monoclinic Cu2CdGeSeTe3 [No. 8] by HSE06 → calculated minimum direct energy gap 0.720 eV